First-principles data

WSe2, sheet by HSE06@PBE → calculated E<sub>gap</sub> 2.1 eV
Sc3AlGa4S12 [R3] by PET-OMat-S (machine-learned potential) → Hill-averaged shear modulus G<sub>H</sub> 17.39 GPa, polycrystalline Young's modulus (Hill) 48.19 GPa, maximum zone-centre phonon frequency ω<sub>max</sub> of the modelled cell 367.4 cm⁻¹, Voigt-Reuss-Hill Poisson ratio ν<sub>VRH</sub> 0.386, v<sub>L</sub> (polycrystal) 5.197 km s⁻¹, transverse acoustic velocity v<sub>T</sub> in polycrystalline form 2.242 km s⁻¹
TaWN<sub>2</sub> [P3m1], (11-20) surface, slab thickness = 9.1 Å by DFT-PBEsol → γ<sub>surf</sub> 1.4 J m-2
ScInN<sub>2</sub> [P3m1], neutral point defect Sc<sub>In</sub> (site 1 of 3), 36-site supercell by DFT-HSE06 → calculated maximum gap around the Fermi energy 2.323 eV, calculated energy separation between the highest filled and lowest empty states 2.323 eV
Na2BaMgPNO8 [P3] by PBEsol+D3 (remark: doubtful: it includes the strain energy of another functional's geometry) → enthalpy of mixing ΔH<sub>mix</sub> from the P-3 end members Na<sub>2</sub>BaMgP<sub>2</sub>O<sub>8</sub> and Na<sub>2</sub>BaMgN<sub>2</sub>O<sub>8</sub> 7.898 meV per atom
LaLuO<sub>3</sub> [P3m1], (11-20) surface, slab thickness = 3.8 Å by LAK → conduction band minimum below the vacuum level 1.6 eV
CaBe2Ge2-type LaIr<sub>2</sub>Si<sub>2</sub>, (100) surface, slab thickness = 8.4 Å by DFT-PBEsol → γ<sub>surf</sub> 1.7 J m-2
CoPdNi [I4mm], (110) surface, slab thickness = 5.5 Å by DFT-PBE → net magnetization 1.0 μ_B/atom
NaSnBi<sub>2</sub> [P4/mmm] by DFT (LDA) → electronic DOS in a window of about ±0.4 eV centered on the Fermi energy 0.495 states/eV per atom
RuCoPtNi [P4mm], (110) surface, 5.6 Å film by DFT-PBEsol → average nearest-neighbor distance ⟨d<sub>NN</sub>⟩ 2.491 Å, distance between the top and bottom atomic planes of the slab 3.766 Å, smallest interatomic separation 2.436 Å
TlBiSeTe [R3m] by PET-MAD-S 1.6 (machine-learned potential) → formation energy from the elements -0.5 eV per atom
YSc<sub>2</sub>AlN<sub>4</sub> [Cm], (010) surface, slab thickness = 6.3 Å by DFT-PBEsol → average nearest-neighbor distance ⟨d<sub>NN</sub>⟩ 1.966 Å, distance between the top and bottom atomic planes of the slab 5.045 Å, smallest interatomic separation 1.826 Å